Calculated properties

At the r2SCAN+rVV10 level, IrMnSe₄ (P2/m, no. 10) shows a resistivity × MFP, worst axis of 42.8 ×10⁻¹⁶ Ω m².
At the r2SCAN level, CeFeH₈Li₂ (P2/m, no. 10) shows a resistivity × MFP, worst axis of 803 ×10⁻¹⁶ Ω m² and a transport spin polarisation of 100 %.